First-principles data

crystal & functional & remark & energy change of the surface reaction, each species adsorbed on its own [eV] \\
\hline
Pt(111): BHOC(CH3)(CHC(CH3)(O))* -> BOC(CH3)(CHC(CH3)(O))* + H* & rev-vdW-DF2 & not checked against measurements & -0.62 \\